Calculated properties

1. Ti3Ir4Al8 (Fm-3m): r2SCAN log-log slope of magnetic moment versus volume 8.74, hydrostatic bulk modulus 176 GPa
2. RuMn4W (#216): r2SCAN log-log slope of magnetic moment versus volume 2.49, hydrostatic bulk modulus 182 GPa
3. Tl2Cs4O (#166): r2SCAN log-log slope of magnetic moment versus volume 0.04, hydrostatic bulk modulus 10.1 GPa
4. Cu2CoMn3P6O24 (#1): r²SCAN+U log-log slope of magnetic moment versus volume 0.22, hydrostatic bulk modulus 134 GPa
5. TaFe4Zn (F-43m): r2SCAN log-log slope of magnetic moment versus volume 1.41, hydrostatic bulk modulus 171 GPa
6. RhCrV2 (#123): r2SCAN log-log slope of magnetic moment versus volume 5.52, hydrostatic bulk modulus 155 GPa
7. Ni2FeS4 (Fd-3m): r2SCAN log-log slope of magnetic moment versus volume 1.10, hydrostatic bulk modulus 88.1 GPa
8. Al3CuHf2 (#166): r2SCAN log-log slope of magnetic moment versus volume 0.73, hydrostatic bulk modulus 134 GPa
9. CrMnGa (I4mm): r2SCAN log-log slope of magnetic moment versus volume 0.90, hydrostatic bulk modulus 88.9 GPa
10. In2CrS4 (Imma): r2SCAN log-log slope of magnetic moment versus volume 0.24, hydrostatic bulk modulus 73.6 GPa
11. Ni5Te (#189): r2SCAN log-log slope of magnetic moment versus volume 5.28, hydrostatic bulk modulus 179 GPa
12. MoVTa6 (#139): r2SCAN log-log slope of magnetic moment versus volume 3.46, hydrostatic bulk modulus 198 GPa